Computed values

| crystal | theory | remark | high-frequency dielectric constant ε_∞ | ε_static |
|---|---|---|---|---|
| glassy Si20Mg7.3P7.3O65.5 | r2SCAN+rVV10 | a learned potential made the glass | 2.31 | 5.03 |
| glassy Ti16.7Si8La4.3Nb4.3O66.7 | r2SCAN+rVV10 | a learned potential made the glass | 4.32 | 21.1 |
| glassy Ta23.1Ba4Ge3.7O69.2 | r2SCAN+rVV10 | a learned potential made the glass | 4.06 | 18.0 |
| glassy SiN:H (53 at.% Si, 30 at.% N and 17 at.% H, density 2.178 g/cm³) | r2SCAN+rVV10 | a learned potential made the glass | 6.49 | 9.06 |
| amorphous Al74Si26 oxide | r2SCAN+rVV10 | a learned potential made the glass | 2.62 | 7.43 |
| amorphous Si59Al33Li8 oxide | r2SCAN+rVV10 | a learned potential made the glass; the cells have voids | 2.36 | 5.17 |
| glassy Hf20.8Al15.1O64.2 | r2SCAN+rVV10 | a learned potential made the glass | 3.86 | 17.0 |
| glassy silicon-carbon-oxygen-hydrogen (58 at.% Si, 19 at.% C, 7 at.% O and 16 at.% H, density 2.292 g/cm³) | r2SCAN+rVV10 | a learned potential made the glass | 9.68 | 12.5 |
| glassy germanium-antimony-selenium (7 at.% Ge, 32 at.% Sb and 61 at.% Se) | r2SCAN+rVV10 | a learned potential made the glass | 9.62 | 24.2 |
| glassy Zr22Si8Ba4.9O65 | r2SCAN+rVV10 | a learned potential made the glass | 3.83 | 16.2 |
| glassy Si19.3La14.3Zr2.1O64.3 | r2SCAN+rVV10 | a learned potential made the glass | 3.21 | 13.1 |
| glassy Zr18.1Ta9.3Nb3.7O68.8 | r2SCAN+rVV10 | a learned potential made the glass | 4.62 | 22.5 |
| glassy Si30.4Ca7.2Y4.6O23.7N34.1 | r2SCAN+rVV10 | a learned potential made the glass | 3.60 | 10.9 |
| amorphous Si₀.₅₆Al₀.₃₆Mg₀.₀₈O₁.₇₄ | r2SCAN+rVV10 | a learned potential made the glass | 2.42 | 5.89 |
| glassy Si38O34.1N27.9 | r2SCAN+rVV10 | a learned potential made the glass | 3.03 | 5.90 |
| glassy Hf21.2Y12Si2.1O64.7 | r2SCAN+rVV10 | a learned potential made the glass | 4.16 | 20.9 |
| glassy germanium-selenium-sulfur (26 at.% Ge, 52 at.% Se and 22 at.% S) | r2SCAN+rVV10 | a learned potential made the glass | 5.52 | 7.24 |
| amorphous Ta72Zr28 oxide | r2SCAN+rVV10 | a learned potential made the glass | 4.40 | 20.9 |
| glassy SiC:H (41 at.% Si, 27 at.% C and 32 at.% H, density 2.045 g/cm³) | r2SCAN+rVV10 | a learned potential made the glass; the alloy has partly unmixed | 5.80 | 8.20 |
| glassy Al23.8Mg21.1O51.2N3.9 | r2SCAN+rVV10 | a learned potential made the glass | 2.88 | 9.27 |
| glassy Si35.5Mg6.8O17.9N39.9 | r2SCAN+rVV10 | a learned potential made the glass | 3.55 | 8.31 |
| glassy Al32.1Na13.1O54.8 | r2SCAN+rVV10 | a learned potential made the glass | 2.55 | 7.48 |
| glassy Si27Y10.5O48.1N14.4 | r2SCAN+rVV10 | a learned potential made the glass | 3.11 | 9.40 |
| glassy Sn23.8Zn9.3W2.5O64.4 | r2SCAN+rVV10 | a learned potential made the glass | 4.21 | 13.8 |